DFT results

| Formula | Symmetry | Functional | Formation energy [eV/atom] |
|---|---|---|---|
| BaPtCm<sub>2</sub>O<sub>5</sub> | P4/mbm, no. 127 | r2SCAN meta-GGA | -2.79 |